When BaP4Te2(101) [Pnma, #62] (top layer a half-occupied layer of Te, then Ba, from the bulk band edges) is calculated with HSE06, the ionization energy is 4.87 eV.
We ran r²SCAN on the (101) surface of YScSb [P4/nmm] (ending in Sb over Sc) and found that its outer atoms move out from slab middle (Sb) is -0.14 Å.
When a self-trapped hole (STH) in intermetallic Y3Au3Bi4 [I-43d, #220] is calculated with r²SCAN+rVV10 (remark: no self-trapped carrier was found), the trapping energy is 0.00 eV.
We ran r²SCAN on intermetallic MgRh6Al5(011) [Immm, #71] (top layer a half-occupied layer of Mg, then Rh) and found that its surface energy is 2.45 J/m2.